Simulation summary

Formula	Symmetry	System	Functional	Remark	Specific surface energy [J m⁻²]	expt.
InGaNAs (11$\bar{2}$0)	P3m1, #156	film 7.4 angstroms in thickness	RPBE	doubtful: it includes the strain energy of another functional's geometry	-0.2	-
TaWN$_2$ (11$\bar{2}$0)	P3m1, #156	film 7.6 angstroms in thickness	PBEsol	doubtful: the cells may differ in a second way, such as a distortion that only some of them made, so their differences needn't come from the stated change	1.5	-
KO3Br	R3m	(11-20) surface, 11.8 Å film	SevenNet-0+D3(BJ) (machine-learned potential)	-	0.3	-
β-tin nitride (10$\bar{1}$0)	-	film 7.6 angstroms in thickness	LDA	doubtful: it includes the strain energy of another functional's geometry	1.5	-
rutile VO2	P42/mnm	(100) surface, 9.1 Å film	PBE	doubtful: it includes the strain energy of another functional's geometry	0.6	-
rutile HfO2	P42/mnm	(100) surface, 12.1 Å film	PBE	-	1.2	-
CoAg (11$\bar{2}$0)	R$\bar{3}$m, #166	film 4.0 angstroms in thickness	MACE-MPA-0 (machine-learned potential)	-	1.2	-
bcc indium (001)	-	film 11.2 angstroms in thickness	r2SCAN+D4	-	0.5	In (I4/mmm): mean surface energy 0.63 J/m² (generally measured just below the melting point)
cubic germanium telluride (100)	Fm$\bar{3}$m, #225	film 6.0 angstroms in thickness	PBEsol	-	0.2	-
YNbPd (110)	I4mm, #107	film 6.8 angstroms in thickness	PET-OMat-S (machine-learned potential)	-	1.0	-
In$_3$P$_2$As (11$\bar{2}$0)	P3m1, #156	film 8.5 angstroms in thickness	PBE+D3(BJ)	doubtful: it includes the strain energy of another functional's geometry	0.8	-
rutile-type iridium oxide (100)	-	film 4.5 angstroms in thickness	PBE	doubtful: it includes the strain energy of another functional's geometry	1.9	-
η-AuSn$_4$ (001)	Ccce, #68	film 9.8 angstroms in thickness	PET-OMat-S (machine-learned potential)	-	0.4	-
MnSe	P63/mmc	(10-10) surface, 9.8 Å film	PBEsol	not the ground state	0.6	-
MnFe$_2$Ni$_3$ (001)	P2/m, #10	film 18.2 angstroms in thickness	MEAM (force field)	-	1.9	-
ordered Mg$_{0.5}$Cd$_{0.5}$Te (11$\bar{2}$0)	R3m, #160	film 11.6 angstroms in thickness	r2SCAN+rVV10	doubtful: it includes the strain energy of another functional's geometry	0.4	-